crystal; symmetry; case; theory; remark; E_f [eV]
intermetallic Ag₅Al₃; Cm; neutral hydrogen at an interstitial site, 32-site supercell, μ_Ag at the Ag-rich limit; SG4; doubtful: it includes the strain energy of another functional's geometry; 0.73
palladium copper selenide Pd₅CuSe₈; I4̄m2; neutral vacant selenium site (next to 1 Cu and 3 Pd), vs. pure elements, 28 atoms/cell; BEEF-vdW; doubtful: it includes the strain energy of another functional's geometry; 0.89
Sn₃Ge₅Se₃Te₅; Pm; neutral native tin interstitial, vs. pure elements, 32 atoms/cell; PET-OMAD-S (machine-learned potential); -; 0.79
Ga₂In₂P₃As; R3m; neutral gallium antisite on the indium site (site 2 of 4), vs. pure elements, 48 atoms/cell; DFT (r2SCAN); -; -0.44
indium gallium aluminum phosphide InGaAl₄P₆; P3m1; neutral vacant phosphorus site (site 6 of 6), vs. pure elements, 36 atoms/cell; r2SCAN+D4; doubtful: it includes the strain energy of another functional's geometry; 4.36
intermetallic CaLaNi₄In₂; Pmm2; neutral nickel antisite on the calcium site, vs. pure elements, 32 atoms/cell; DFT (r2SCAN); -; 2.31
strontium bismuth antimonide Sr₈BiSb₅; I4̄; neutral bismuth antisite on the antimony site (site 1 of 2), vs. pure elements, 28 atoms/cell; DFT-PBEsol; -; 0.27
Hf3TaS7Se; P3m1; neutral S vacancy (site 4 of 7), 36-atom cell, from the pure elements; HSE06+D3(BJ); doubtful: it includes the strain energy of another functional's geometry; 2.91
intermetallic LaPdAg₂In₄; R3̄m; neutral vacant indium site (4-fold site), vs. pure elements, 32 atoms/cell; MACE-MPA-0 (machine-learned potential); -; 0.71
niobium manganese silicide Nb₃Mn₈Si; P3m1; neutral vacant manganese site (next to 6 Mn), vs. pure elements, 36 atoms/cell; DFT (r2SCAN); doubtful; 1.00
kapellasite (H₆Cu₃ZnO₆Cl₂); -; neutral vacant hydrogen site, vs. pure elements, 36 atoms/cell; DFT-PBEsol; -; 1.87
Sn₂Si₄C₅Ge; P2; neutral carbon antisite on the germanium site, vs. pure elements, 48 atoms/cell; DFT (r2SCAN); -; -1.96